Compound, Space group, System, Theory, Result
CuZn2GaTe4, I-42m, -, HSE06, calculated least direct gap 1.70 eV; calculated band gap with spin-orbit coupling 1.44 eV
MnRhAl2 (112), #139, sites: 1, "RPA, on RPBE's structures", adsorption energy of H in the RPA -0.11 eV
YRu2CP (132), #63, -, r2SCAN+rVV10, surface energy 2.25 J/m2
HoSc15In16S48, #1, -, HSE06+D3, formation energy -1.43 eV/atom